Formula, System, Functional, Length of the O-H bond being cleaved [Å], Mayer bond order of the scissile oxygen–hydrogen bond, Forming Ru–O bond length [Å], Mayer bond index for the forming Ru-O bond, Forming Ru–H bond length [Å], Mayer bond index for the forming Ru-H bond
activated complex through which H₂O oxidatively adds to Ru(CH₂CHCHCH₂)(CO)₂ in the gas phase to yield RuH(CH₂CHCHCH₂)(OH)(CO)₂, singlet PES, ωB97X-D3(BJ), 1.55, 0.24, 2.13, 0.62, 1.59, 0.62